crystal & system & method & remark & ν$_{harm}$ [cm-1] \\
\hline
alpha-quartz silicon dioxide & P$_{Si}$–V$_{O}$ complex, charge -1, C1 symmetry, local vibrational mode: the highest of 2, mostly of atoms other than the defect's P, in a phonon gap & RPBE at r²SCAN's lattice & its lab check passed, but had no case like this & 926 \\